Calculated properties

low-density a-InGaZnO₄ model with ρ = 4.75 g·cm⁻³, Ga atom (bonded to 4 O; 3.16 Å from the defect) at an O vacancy (charge +2; the missing O was bonded to 1 In and 2 Ga; nearest metals In at 2.0 Å, Ga at 2.7 Å, Ga at 3.0 Å, Ga at 3.2 Å and Ga at 3.7 Å) / LAK on r2SCAN geometries (remark: such values missed their lab check; a learned potential made the glass; includes a lasting rearrangement of the glass) / ⁷¹Ga quadrupole coupling C_Q (eQV_zz/h): 21.9 MHz